Relaxed structures from a DFT study of the reaction Si-Si + NH3 → Si-NH2 + H-Si of one molecule with one Si-Si bond in silicon-rich hydrogenated amorphous silicon nitride (SiN:H) with 13% H (modelled as Si52N56H16)

They can include metastable forms, forms that only their symmetry keeps from distorting, and reference structures, such as a clean host or a free molecule. Many lattices were held, and may come from another functional. Learned potentials proposed many of the starting structures, and made any amorphous part.

A cell of the film with the gas or its products, at a minimum along the reaction's path (19 H, 57 N and 52 Si atoms), relaxed in r2SCAN+rVV10:
128
Lattice="10.9977 -0.0205 -0.093 -0.0211 11.4647 -0.0557 -0.0921 -0.0551 11.6884" pbc="T T T"
N 7.18 10.882 -0.111
N 2.932 8.369 0.199
N 1.247 1.064 0.302
Si 5.284 3.745 0.281
Si 2.327 4.445 0.25
Si 8.828 11.197 0.311
H 1.121 5.245 0.526
Si 5.805 11.436 0.78
N 8.909 1.399 0.889
Si 7.495 5.696 0.862
Si 4.513 8.558 0.892
H 4.573 2.676 1.014
Si 7.851 2.791 0.959
N 8.732 4.32 1.03
Si 8.686 8.335 0.963
Si 1.454 8.174 1.103
N 0.888 9.854 1.13
N 5.856 5.129 1.273
N 9.22 9.913 1.552
N 4.868 10.157 1.554
N 3.246 4.624 1.732
Si 1.135 1.512 1.968
N 8.025 7.005 1.97
N 0.832 3.262 2.118
Si 10.212 4.106 2.131
Si 4.551 5.732 2.216
N 4.325 7.478 2.271
Si 10.748 10.229 2.284
N 10.899 0.479 2.543
Si 9.452 1.325 2.54
N 6.925 2.636 2.486
N 1.598 7.675 2.749
Si 6.629 0.956 2.828
N 10.308 5.666 2.833
Si 2.268 3.866 2.975
Si 4.281 10.899 3.032
N 9.535 2.927 3.163
N 8.232 0.493 3.357
Si 8.718 6.255 3.386
Si 3.152 8.073 3.494
Si 2.762 1.107 3.583
H 10.932 9.511 3.553
Si 0.724 6.424 3.652
Si 7.953 3.29 3.756
N 7.6 4.962 3.889
N 1.847 5.166 3.946
N 4.68 5.463 3.901
N 5.535 0.323 4.043
N 3.539 9.654 3.971
N 3.123 2.763 4.069
H 6.725 8.259 4.478
Si 6.096 5.125 4.795
Si 3.223 5.673 4.812
N 9.011 7.179 4.842
Si 8.47 0.764 5.02
N 2.326 0.323 5.111
N 2.958 7.314 5.054
N 7.949 2.416 5.257
H 9.883 0.614 5.378
N 5.583 3.622 5.514
Si 10.567 6.579 5.532
Si 3.113 10.319 5.526
Si 3.876 3.207 5.62
Si 7.471 7.592 5.573
N 7.46 11.01 5.641
H 9.549 9.646 5.734
Si 5.871 0.075 5.757
H 10.241 5.18 5.948
H 0.016 10.714 5.952
H 0.74 2.182 6.123
N 6.53 6.233 6.064
N 3.292 4.738 6.185
Si 6.788 2.849 6.438
N 4.582 10.609 6.404
Si 1.869 1.3 6.485
Si 2.238 7.684 6.576
N 2.105 9.386 6.593
Si 8.459 10.069 6.603
N 6.123 1.38 6.904
N 3.308 2.171 6.903
N 0.583 7.214 6.913
N 7.656 8.589 6.954
Si 0.679 10.28 7.168
Si 3.96 5.328 7.647
N 7.143 3.991 7.708
Si 6.298 5.55 7.662
N 1.464 0.244 7.807
N 3.276 6.933 7.757
N 8.844 11.107 7.947
H 8.156 0.357 8.156
H 8.054 3.981 8.166
N 10.662 9.406 8.224
Si 4.606 10.501 8.18
Si 5.661 1.124 8.55
H 9.673 7.024 8.545
Si -0.037 7.727 8.456
Si 6.927 8.357 8.463
Si 3.723 2.451 8.596
N 5.252 8.912 8.612
N 3.523 4.137 8.858
N 6.854 6.685 8.919
Si 4.006 7.767 9.079
Si 2.525 11.402 9.08
Si 9.392 10.126 9.239
H 6.844 1.253 9.438
N 7.936 9.137 9.625
N 2.766 1.568 9.742
H 0.346 4.875 9.848
N 0.971 7.619 9.872
H 0.387 2.645 10.09
N 4.527 6.368 10.089
N 1.788 10.353 10.229
N 10.647 5.371 10.285
Si 2.306 8.68 10.274
H 6.897 2.931 10.428
Si 3.826 4.837 10.407
Si 6.166 6.637 10.598
H 8.978 7.329 10.646
N 9.949 10.827 10.737
H 10.02 4.729 10.765
Si 1.614 2.264 10.864
Si 0.113 6.857 11.194
Si 7.146 9.161 11.196
N 6.625 2.902 11.404
N 5.709 8.22 11.391
Si 0.655 10.864 11.43
N 9.563 7.432 11.481
H 4.844 0.626 11.571

A cell of the film after the reaction (19 H, 57 N and 52 Si atoms), relaxed in r2SCAN+rVV10:
128
Lattice="10.9977 -0.0205 -0.093 -0.0211 11.4647 -0.0557 -0.0921 -0.0551 11.6884" pbc="T T T"
N 7.188 10.865 -0.086
Si 2.113 4.619 0.221
N 2.955 8.431 0.215
N 1.225 1.118 0.306
Si 5.172 3.759 0.35
Si 8.828 11.203 0.327
Si 5.813 11.443 0.79
N 8.874 1.414 0.893
Si 7.475 5.691 0.872
Si 4.532 8.583 0.917
Si 7.809 2.811 0.958
N 8.722 4.326 1.032
H 1.151 5.489 0.985
Si 8.724 8.307 0.953
H 4.53 2.624 1.053
Si 1.487 8.257 1.133
N 0.908 9.919 1.154
N 5.835 5.147 1.291
N 9.241 9.894 1.551
N 4.878 10.177 1.58
N 3.252 4.626 1.677
Si 1.118 1.541 1.978
N 8.028 7.008 1.968
N 0.816 3.283 2.128
Si 10.201 4.121 2.148
Si 4.521 5.751 2.217
N 4.314 7.503 2.289
Si 10.748 10.26 2.302
N 10.873 0.509 2.542
Si 9.426 1.351 2.543
N 6.91 2.657 2.503
Si 6.616 0.978 2.839
N 1.59 7.725 2.767
Si 2.282 3.895 2.941
N 10.294 5.681 2.854
Si 4.274 10.926 3.047
N 9.519 2.946 3.179
N 8.219 0.504 3.365
Si 8.707 6.27 3.397
Si 3.149 8.102 3.513
Si 2.749 1.135 3.59
Si 0.72 6.448 3.648
H 10.942 9.556 3.577
Si 7.938 3.31 3.768
N 7.587 4.982 3.902
N 1.856 5.2 3.913
N 4.665 5.481 3.904
N 3.535 9.682 3.989
N 5.524 0.348 4.059
N 3.111 2.792 4.069
H 6.722 8.277 4.491
Si 6.079 5.146 4.801
Si 3.212 5.697 4.814
N 9.005 7.191 4.856
Si 8.455 0.781 5.028
N 2.317 0.353 5.124
N 2.953 7.338 5.068
N 7.931 2.432 5.267
H 9.868 0.634 5.389
N 5.565 3.646 5.524
Si 10.568 6.598 5.538
Si 3.102 10.35 5.541
Si 3.856 3.236 5.624
Si 7.465 7.605 5.586
H 9.538 9.667 5.742
N 7.447 11.029 5.658
Si 5.859 0.097 5.772
H 10.248 5.199 5.96
H -0.002 10.74 5.97
H 0.721 2.206 6.135
N 6.515 6.251 6.074
N 3.271 4.769 6.194
Si 6.768 2.869 6.445
N 4.57 10.633 6.424
Si 1.855 1.329 6.497
Si 2.237 7.711 6.587
N 2.091 9.411 6.601
Si 8.448 10.085 6.614
N 6.105 1.402 6.918
N 3.289 2.208 6.917
N 0.582 7.231 6.93
N 7.657 8.599 6.969
Si 0.669 10.305 7.18
N 7.116 4.009 7.716
Si 3.936 5.354 7.665
Si 6.275 5.568 7.672
N 1.452 0.269 7.819
N 3.269 6.968 7.774
N 8.836 11.119 7.962
H 8.153 0.374 8.169
H 7.996 3.963 8.225
N 10.648 9.415 8.233
Si 4.598 10.53 8.201
Si -0.005 7.755 8.48
Si 6.925 8.37 8.478
Si 5.637 1.161 8.562
Si 3.696 2.499 8.616
H 9.764 6.948 8.646
N 5.256 8.94 8.632
N 3.48 4.183 8.885
N 6.84 6.697 8.934
Si 4.012 7.791 9.097
Si 2.535 -0.014 9.153
Si 9.386 10.142 9.254
H 6.826 1.295 9.447
H 0.291 5.146 9.606
N 7.949 9.136 9.637
N 2.735 1.621 9.759
N 1.001 7.669 9.887
H 0.316 2.601 10.046
N 4.512 6.386 10.112
N 1.785 10.399 10.243
Si 2.331 8.74 10.29
H 6.757 2.879 10.452
Si 3.739 4.882 10.452
N 0.197 5.241 10.617
Si 6.153 6.641 10.62
H 9.025 7.227 10.66
H 10.408 4.645 10.836
N 9.949 10.842 10.75
Si 1.549 2.33 10.855
Si 7.168 9.148 11.21
Si 0.226 6.912 11.258
N 6.551 2.959 11.44
N 5.724 8.226 11.419
Si 0.655 10.914 11.443
N 9.616 7.351 11.488
H 4.86 0.615 11.56

A cell of the film with the gas or its products, at a minimum along the reaction's path (19 H, 57 N and 52 Si atoms), relaxed in r2SCAN+rVV10:
128
Lattice="11.4863 -0.1544 0.0192 -0.1547 11.3908 0.1011 0.0189 0.1016 11.1727" pbc="T T T"
H 4.209 8.095 0.142
N 4.798 5.638 0.316
Si 7.429 6.94 0.267
Si 5.073 3.891 0.536
Si 2.143 3.291 0.65
H 7.728 5.586 0.769
N 8.948 10.502 0.817
N 1.56 1.694 1.035
Si 0.877 10.109 1.005
N -0.023 6.757 1.12
Si 4.772 7.189 1.172
H 4.061 10.142 1.209
Si 9.44 8.949 1.336
N 7.85 1.511 1.529
N 6.412 7.606 1.521
Si 10.454 5.296 1.791
N 11.098 9.081 1.772
Si 7.935 11.241 2.002
N 4.807 3.485 2.197
N 2.051 3.982 2.192
Si 4.849 10.813 2.249
N 6.513 10.302 2.273
Si 0.389 7.834 2.413
N 1.784 10.718 2.396
H 7.821 3.818 2.605
H 8.254 5.518 2.633
Si 1.843 1.011 2.69
Si 4.882 1.765 2.81
N 2.033 8.073 2.843
N 8.666 8.491 2.797
Si 6.95 8.697 2.774
Si 3.536 4.512 2.943
N 9.194 5.786 2.916
Si 7.863 2.408 2.988
Si 0.527 4.248 2.984
Si 3.422 6.946 2.97
H 8.679 11.162 3.265
N 3.302 1.491 3.619
Si 2.346 9.652 3.62
N 6.377 1.91 3.738
N 4.075 9.943 3.687
Si 9.363 7.252 3.816
N 9.254 2.05 3.949
N 11.084 7.275 3.874
N 0.603 1.121 3.992
Si 10.967 2.361 4.156
N 1.165 5.018 4.423
N 6.442 8.495 4.404
H 9.027 1.237 4.532
N 4.072 7.307 4.528
H 6.687 5.933 4.847
Si 4.819 8.871 4.78
Si 2.662 4.141 5.011
Si 0.442 6.468 4.99
N 1.436 9.95 5.161
Si 3.207 1.905 5.338
Si 0.942 0.136 5.422
Si 6.377 2.277 5.396
N 8.728 7.43 5.427
Si 7.028 7.236 5.476
H 6.755 3.686 5.665
N 11.035 2.889 5.826
N 1.668 7.326 5.78
H 7.409 1.388 5.985
N 4.826 1.838 5.991
Si 3.318 6.757 5.959
N 10.723 5.927 6.173
N 3.203 5.079 6.318
N 2.202 0.917 6.388
N 11.013 0.013 6.529
Si 1.177 8.777 6.48
N 4.665 9.22 6.479
Si 9.858 7.321 6.749
Si 11.272 4.399 6.753
H 5.066 10.106 6.786
N 10.949 8.656 6.937
Si 10.85 1.674 7.011
N 6.443 7.218 7.14
Si 4.772 7.736 7.393
Si 1.935 5.181 7.513
H 7.792 0.063 7.679
Si 5.038 1.512 7.672
H 5.182 0.061 7.909
H 10.419 4.253 7.935
H 8.445 4.401 7.851
Si 10.818 10.12 7.915
Si 2.089 1.358 8.104
N 9.562 1.976 8.125
N 1.953 8.774 8.094
N 0.591 2.193 8.175
N 6.512 2.269 8.237
N 7.638 4.822 8.308
N 9.047 7.296 8.302
Si 7.983 1.322 8.419
N 3.626 2.135 8.395
Si 7.489 6.55 8.383
Si 2.362 7.147 8.681
N 2.188 4.293 8.959
N 4.993 4.609 8.991
N 4.114 7.31 8.988
Si 6.493 3.798 9.061
Si 1.299 9.974 9.197
Si 10.835 2.303 9.349
Si 3.647 3.566 9.316
N 9.622 10.001 9.255
N 1.964 0.23 9.483
Si 9.687 8.216 9.683
Si 5.072 6.162 9.832
N 6.681 6.834 9.875
N 1.296 6.509 9.972
N 8.156 1.042 10.107
N 11.041 3.812 10.127
Si 1.131 4.753 10.228
H 9.035 5.316 10.309
H 5.709 1.118 10.359
H 4.27 0.334 10.521
N 10.85 0.995 10.459
H 5.519 10.87 10.503
Si 9.328 11.297 10.478
Si 0.281 7.654 10.72
N 5.254 0.321 10.797
N 6.546 3.402 10.821
N 1.219 9.163 10.776
Si 0.969 0.715 10.947
N 3.692 3.261 11.003
Si 9.631 4.216 11.097
Si 7.948 2.412 11.205
N 8.846 8.02 11.198

A cell of the film with the gas or its products, at a minimum along the reaction's path (19 H, 57 N and 52 Si atoms), relaxed in r2SCAN+rVV10:
128
Lattice="11.4863 -0.1544 0.0192 -0.1547 11.3908 0.1011 0.0189 0.1016 11.1727" pbc="T T T"
Si 7.923 2.303 0.055
H 4.188 8.117 0.165
N 4.795 5.647 0.316
Si 7.428 6.946 0.27
Si 5.077 3.903 0.542
Si 2.151 3.283 0.657
H 7.719 5.598 0.788
N 8.959 10.503 0.842
N 1.579 1.684 1.041
Si 0.882 10.104 1.01
N -0.028 6.749 1.126
H 4.215 10.427 1.106
Si 4.768 7.196 1.175
Si 9.448 8.944 1.346
N 6.407 7.631 1.513
N 7.844 1.515 1.565
Si 10.456 5.284 1.803
N 11.106 9.076 1.784
Si 7.982 11.254 2.051
N 4.811 3.503 2.207
N 2.054 3.965 2.203
N 6.549 10.322 2.326
Si 0.388 7.823 2.418
N 1.806 10.714 2.393
Si 4.895 10.845 2.353
H 7.778 3.831 2.581
Si 1.862 1.009 2.704
H 8.259 5.491 2.658
N 2.033 8.062 2.842
N 8.676 8.479 2.805
Si 6.965 8.692 2.781
Si 4.904 1.81 2.863
N 9.197 5.773 2.929
Si 7.845 2.436 3.019
Si 0.531 4.235 2.994
Si 3.529 4.508 2.96
Si 3.417 6.928 2.969
H 8.745 11.183 3.302
N 3.326 1.48 3.649
Si 2.339 9.638 3.615
N 4.084 9.909 3.658
N 6.375 1.958 3.805
Si 9.369 7.239 3.825
N 11.089 7.262 3.882
N 0.606 1.111 3.992
N 9.242 2.099 3.974
Si 10.967 2.353 4.163
N 1.168 5.001 4.435
N 6.445 8.471 4.403
N 4.067 7.288 4.524
H 8.956 1.439 4.705
Si 4.824 8.838 4.773
H 6.694 5.912 4.859
Si 2.668 4.112 5.032
Si 0.445 6.452 4.998
N 1.442 9.941 5.157
Si 0.945 0.13 5.424
Si 3.253 1.88 5.395
N 8.732 7.42 5.434
Si 6.371 2.257 5.494
Si 7.034 7.217 5.483
N 11.034 2.873 5.837
H 6.793 3.654 5.763
N 1.67 7.317 5.782
H 7.431 1.338 5.996
Si 3.316 6.741 5.962
N 4.836 1.81 6.085
N 10.726 5.916 6.181
N 3.202 5.068 6.328
N 2.195 0.898 6.397
N 11.015 0.004 6.537
Si 1.18 8.769 6.481
N 4.654 9.195 6.46
Si 11.272 4.386 6.762
Si 9.863 7.312 6.756
H 5.034 10.094 6.766
N 10.951 8.65 6.938
Si 10.854 1.663 7.027
N 6.447 7.209 7.144
Si 4.772 7.72 7.389
Si 1.933 5.173 7.522
H 7.812 0.043 7.721
Si 5.058 1.393 7.844
H 8.423 4.39 7.825
H 5.102 11.338 7.766
H 10.419 4.243 7.943
Si 10.815 10.112 7.919
Si 2.082 1.356 8.103
N 9.57 1.966 8.147
N 1.954 8.768 8.097
N 0.591 2.194 8.187
N 6.548 2.268 8.22
N 7.648 4.817 8.328
N 9.05 7.294 8.309
Si 7.994 1.316 8.438
N 3.594 2.144 8.373
Si 7.494 6.542 8.39
Si 2.363 7.14 8.685
N 2.189 4.298 8.974
N 4.998 4.597 8.998
N 4.116 7.304 8.989
Si 6.499 3.779 9.061
Si 1.288 9.965 9.199
Si 3.644 3.557 9.309
N 9.626 9.997 9.27
Si 10.841 2.301 9.364
N 1.956 0.218 9.481
Si 9.689 8.213 9.69
Si 5.075 6.153 9.829
N 5.091 0.544 9.938
N 6.685 6.827 9.88
N 1.3 6.507 9.983
N 8.151 1.028 10.134
N 11.043 3.811 10.142
H 4.159 11.273 10.087
H 5.956 0.07 10.207
Si 1.134 4.752 10.242
H 9.029 5.309 10.332
N 10.855 0.994 10.477
Si 9.335 11.293 10.497
H 4.89 1.253 10.649
Si 0.28 7.647 10.726
N 6.542 3.393 10.834
N 1.217 9.157 10.781
Si 0.977 0.709 10.954
N 3.704 3.25 11.007
Si 9.63 4.206 11.113
N 8.849 8.022 11.206

A cell of the film with the gas or its products, at a minimum along the reaction's path (19 H, 57 N and 52 Si atoms), relaxed in r2SCAN+rVV10:
128
Lattice="11.4863 -0.1544 0.0192 -0.1547 11.3908 0.1011 0.0189 0.1016 11.1727" pbc="T T T"
N 4.784 5.653 0.229
Si 7.427 6.92 0.193
Si 5.062 3.933 0.476
H 4.126 1.118 0.625
Si 2.129 3.289 0.577
H 5.758 1.019 0.683
H 7.73 5.568 0.694
N 8.985 10.48 0.768
N 1.579 1.671 0.948
Si 0.889 10.079 0.932
N -0.043 6.723 1.044
Si 4.767 7.202 1.094
H 4.259 9.944 1.218
N 4.915 0.944 1.26
Si 9.455 8.918 1.269
N 6.415 7.582 1.449
N 7.869 1.471 1.466
Si 10.432 5.266 1.722
N 11.113 9.05 1.707
Si 8.001 11.211 1.98
N 4.785 3.629 2.149
N 2.026 3.992 2.109
N 6.587 10.257 2.229
H 8.006 3.824 2.255
Si 0.378 7.791 2.338
N 1.813 10.692 2.317
Si 4.9 10.681 2.344
Si 1.856 0.992 2.602
H 8.234 5.51 2.577
N 8.689 8.455 2.734
Si 6.978 8.648 2.71
Si 4.922 1.939 2.78
Si 7.934 2.494 2.85
N 2.012 8.031 2.775
Si 0.512 4.23 2.913
Si 3.49 4.575 2.862
N 9.18 5.757 2.857
Si 3.415 6.943 2.893
H 8.764 11.173 3.234
H 5.319 0.353 3.36
N 3.32 1.521 3.479
N 6.434 2.233 3.643
Si 2.309 9.599 3.556
N 4.019 9.808 3.658
Si 9.368 7.218 3.756
N 11.083 7.237 3.808
N 0.622 1.091 3.912
N 9.276 2.112 3.852
Si 10.993 2.337 4.08
N 6.436 8.432 4.333
N 1.141 4.979 4.366
N 4.077 7.214 4.466
H 8.954 1.443 4.559
Si 4.81 8.774 4.734
H 6.712 5.873 4.773
Si 2.655 4.116 4.925
Si 0.437 6.436 4.927
N 1.415 9.915 5.09
Si 3.224 1.88 5.234
Si 0.947 0.107 5.348
Si 6.405 2.375 5.336
Si 7.033 7.178 5.407
N 8.729 7.398 5.364
N 1.669 7.293 5.709
N 11.036 2.846 5.756
H 6.742 3.746 5.772
H 7.442 1.44 5.855
N 4.856 1.825 5.883
Si 3.311 6.698 5.898
N 10.721 5.897 6.112
N 2.22 0.893 6.297
N 3.185 5.023 6.257
Si 1.172 8.742 6.413
N 4.669 9.157 6.422
N 11.023 -0.02 6.458
Si 11.264 4.362 6.68
Si 9.857 7.29 6.686
H 5.094 10.037 6.715
Si 10.85 1.636 6.944
N 10.946 8.623 6.873
N 6.444 7.153 7.068
Si 4.774 7.677 7.325
Si 1.921 5.137 7.449
H 7.783 0.038 7.588
Si 5.045 1.49 7.58
H 5.174 0.039 7.831
H 8.445 4.353 7.798
Si 10.821 10.088 7.848
H 10.4 4.207 7.852
Si 2.099 1.331 8.023
N 1.952 8.741 8.022
N 9.561 1.93 8.062
N 0.594 2.16 8.101
N 6.513 2.239 8.167
N 9.045 7.265 8.237
N 3.635 2.113 8.313
N 7.649 4.78 8.267
Si 7.495 6.507 8.319
Si 7.974 1.281 8.355
Si 2.358 7.113 8.606
N 2.185 4.257 8.895
N 4.998 4.581 8.929
N 4.108 7.278 8.913
Si 6.492 3.758 9.01
Si 1.304 9.945 9.125
Si 3.65 3.539 9.248
N 9.624 9.974 9.188
Si 10.838 2.271 9.276
N 1.962 0.203 9.402
Si 9.684 8.19 9.613
Si 5.073 6.144 9.753
N 6.684 6.808 9.802
N 1.29 6.481 9.899
N 8.134 0.994 10.046
N 11.037 3.785 10.045
Si 1.122 4.729 10.152
H 9.036 5.294 10.238
N 10.849 0.97 10.392
Si 9.329 11.266 10.416
Si 0.275 7.626 10.645
N 1.218 9.133 10.702
N 6.537 3.372 10.776
Si 0.973 0.686 10.867
N 3.689 3.26 10.944
Si 9.63 4.188 11.017
Si 7.956 2.381 11.132
N 8.847 8 11.13
H 4.221 8.191 11.227

A cell of the film after the reaction (19 H, 57 N and 52 Si atoms), relaxed in r2SCAN+rVV10:
128
Lattice="11.4863 -0.1544 0.0192 -0.1547 11.3908 0.1011 0.0189 0.1016 11.1727" pbc="T T T"
N 4.786 5.665 0.224
Si 7.476 6.857 0.184
Si 5.06 3.966 0.473
Si 2.126 3.319 0.593
H 7.815 5.48 0.605
N 8.973 10.502 0.763
H 5.737 0.944 0.927
H 4.107 0.957 0.872
Si 0.869 10.121 0.949
H 3.949 10.125 0.862
N 1.564 1.708 0.968
N -0.016 6.762 1.058
Si 4.815 7.214 1.144
Si 9.44 8.939 1.274
N 4.902 0.832 1.512
N 7.845 1.504 1.462
N 6.512 7.425 1.489
Si 10.437 5.313 1.718
N 11.096 9.085 1.714
Si 7.931 11.221 1.928
N 2.009 3.987 2.144
H 4.859 8.713 2.117
N 6.525 10.246 2.107
Si 4.791 10.268 2.075
N 4.786 3.676 2.172
Si 0.387 7.843 2.35
N 1.761 10.75 2.346
H 7.847 3.818 2.543
H 8.228 5.579 2.528
Si 1.832 1.043 2.631
N 8.673 8.499 2.74
Si 6.943 8.638 2.665
Si 4.835 2.046 2.806
N 9.172 5.799 2.836
N 2.029 8.117 2.771
Si 7.861 2.409 2.921
Si 0.484 4.256 2.933
Si 3.451 4.613 2.898
Si 3.392 6.96 2.881
H 8.609 11.147 3.226
N 3.32 1.544 3.541
Si 2.303 9.69 3.587
N 6.336 1.946 3.654
Si 9.359 7.259 3.748
N 4.007 10.066 3.696
N 11.081 7.27 3.808
N 0.604 1.148 3.944
N 9.232 2.024 3.894
Si 10.942 2.369 4.11
N 6.426 8.53 4.319
H 9.02 1.187 4.446
N 1.126 5.006 4.382
N 4.053 7.348 4.435
Si 4.799 8.91 4.706
H 6.667 5.966 4.765
Si 0.427 6.471 4.936
Si 2.643 4.151 4.96
N 1.398 9.964 5.114
Si 3.204 1.911 5.29
Si 6.381 2.217 5.344
Si 0.923 0.153 5.375
Si 7.013 7.268 5.397
N 8.718 7.439 5.357
H 6.833 3.598 5.634
N 1.656 7.337 5.713
N 11.002 2.899 5.777
H 7.374 1.254 5.875
N 4.822 1.822 5.946
Si 3.314 6.781 5.871
N 10.711 5.936 6.12
N 3.199 5.103 6.248
N 2.194 0.925 6.331
Si 1.158 8.781 6.426
N 4.658 9.241 6.407
N 10.993 0.026 6.473
Si 11.267 4.41 6.702
Si 9.843 7.331 6.684
H 5.062 10.124 6.719
N 10.934 8.664 6.879
Si 10.827 1.684 6.962
N 6.438 7.233 7.065
Si 4.767 7.752 7.314
Si 1.939 5.196 7.455
H 7.793 0.06 7.626
Si 5.031 1.508 7.639
H 8.407 4.386 7.745
H 5.174 0.06 7.91
H 10.421 4.265 7.889
Si 10.807 10.126 7.857
N 1.943 8.783 8.033
Si 2.079 1.367 8.051
N 9.547 1.981 8.085
N 0.58 2.201 8.114
N 6.511 2.269 8.173
N 7.624 4.819 8.231
N 9.037 7.3 8.235
N 3.618 2.138 8.35
Si 7.482 6.549 8.304
Si 7.969 1.314 8.377
Si 2.364 7.159 8.618
N 2.192 4.3 8.901
N 4.985 4.608 8.932
N 4.116 7.324 8.908
Si 6.484 3.798 9.002
Si 1.292 9.984 9.138
N 9.616 10.003 9.198
Si 10.833 2.309 9.296
Si 3.645 3.568 9.273
N 1.944 0.24 9.422
Si 9.685 8.213 9.616
Si 5.071 6.179 9.759
N 6.692 6.817 9.802
N 1.3 6.521 9.91
N 8.129 1.027 10.063
N 11.059 3.806 10.081
Si 1.135 4.769 10.164
H 9.095 5.319 10.159
N 10.838 1.002 10.405
Si 9.324 11.296 10.421
Si 0.282 7.663 10.656
N 1.211 9.176 10.716
N 6.53 3.402 10.774
Si 0.961 0.722 10.885
N 3.691 3.267 10.972
Si 9.633 4.239 11.012
Si 7.945 2.422 11.136
N 8.857 8.001 11.136
H 4.333 8.21 11.25

A cell of the film with the gas or its products, at a minimum along the reaction's path (19 H, 57 N and 52 Si atoms), relaxed in r2SCAN+rVV10:
128
Lattice="11.4863 -0.1544 0.0192 -0.1547 11.3908 0.1011 0.0189 0.1016 11.1727" pbc="T T T"
N 4.716 5.595 0.228
Si 7.336 6.901 0.173
Si 5.008 3.845 0.449
Si 2.083 3.2 0.564
H 7.628 5.549 0.674
N 8.873 10.43 0.773
N 1.474 1.617 0.968
Si 0.765 10.015 0.966
H 4.192 10.338 0.97
N 11.353 6.505 1.075
Si 4.679 7.153 1.073
Si 9.36 8.872 1.269
N 6.314 7.601 1.405
N 7.871 1.471 1.47
Si 10.37 5.172 1.719
N 11.001 8.996 1.754
Si 7.939 11.208 1.998
N 4.736 3.462 2.112
N 1.991 3.932 2.086
Si 4.826 10.784 2.234
Si 0.285 7.736 2.344
N 6.492 10.289 2.281
N 1.727 10.632 2.316
H 7.485 3.803 2.397
Si 1.749 0.93 2.596
H 8.168 5.36 2.567
Si 4.787 1.751 2.712
N 8.585 8.394 2.72
Si 6.886 8.638 2.684
Si 3.461 4.479 2.836
N 9.1 5.672 2.828
N 1.932 7.99 2.764
Si 7.74 2.433 2.87
Si 0.474 4.148 2.897
Si 3.328 6.885 2.866
H 8.709 11.193 3.253
N 3.213 1.44 3.51
Si 2.262 9.562 3.537
N 6.279 1.865 3.623
N 4.012 9.849 3.561
Si 9.265 7.136 3.724
N 0.457 0.999 3.845
N 10.981 7.167 3.802
N 9.131 2.328 3.893
Si 10.9 2.28 4.06
N 1.096 4.946 4.33
N 6.367 8.37 4.296
N 3.951 7.255 4.439
H 6.565 5.805 4.748
Si 4.762 8.769 4.663
H 8.907 2.823 4.764
Si 2.607 4.107 4.901
Si 0.338 6.364 4.911
N 1.379 9.868 5.101
Si 3.114 1.889 5.224
Si 0.844 0.068 5.303
Si 6.31 2.131 5.289
N 8.625 7.292 5.335
Si 6.931 7.102 5.374
H 6.808 3.505 5.581
N 10.971 2.788 5.748
N 1.55 7.241 5.7
H 7.272 1.163 5.863
N 4.741 1.797 5.912
Si 3.199 6.703 5.869
N 10.634 5.824 6.109
N 2.027 0.977 6.183
N 3.14 5.025 6.225
Si 1.021 8.676 6.393
N 4.728 9.135 6.374
N 10.789 11.299 6.54
H 5.491 9.781 6.61
Si 11.207 4.296 6.679
Si 9.753 7.223 6.661
N 10.81 8.583 6.823
Si 10.871 1.567 6.953
N 6.352 7.097 7.039
H 3.778 10.95 6.951
Si 4.694 7.628 7.287
Si 1.873 5.067 7.426
H 7.787 0.045 7.575
Si 5.098 1.532 7.595
H 2.771 9.979 7.674
H 5.572 0.145 7.764
H 8.418 4.373 7.83
Si 10.691 10.043 7.821
N 3.221 10.898 7.802
H 10.374 4.144 7.87
Si 2.17 1.058 8.027
N 1.754 8.636 8.048
N 9.568 1.883 8.062
N 0.616 2 8.127
N 6.553 2.303 8.125
N 8.95 7.251 8.213
Si 7.97 1.285 8.34
N 7.608 4.797 8.277
Si 7.407 6.501 8.308
N 3.648 1.997 8.366
Si 2.25 7.029 8.602
H 3.846 10.738 8.595
N 2.152 4.191 8.867
N 4.939 4.535 8.924
N 4.013 7.228 8.878
Si 6.465 3.769 9.013
Si 3.604 3.453 9.241
Si 1.092 9.861 9.199
N 9.513 9.932 9.183
Si 10.841 2.174 9.272
N 1.804 0.092 9.522
Si 9.599 8.146 9.6
Si 4.984 6.099 9.741
N 6.582 6.803 9.783
N 1.214 6.393 9.907
N 8.055 0.964 10.031
N 10.999 3.705 10.029
Si 1.081 4.633 10.135
H 9.025 5.265 10.252
N 10.738 0.923 10.438
Si 9.226 11.226 10.421
Si 0.172 7.52 10.652
N 1.073 9.037 10.749
N 6.491 3.354 10.764
Si 0.846 0.619 10.921
N 3.639 3.181 10.934
Si 9.588 4.113 10.993
Si 7.887 2.342 11.119
N 8.768 7.961 11.118
H 4.106 8.154 11.224
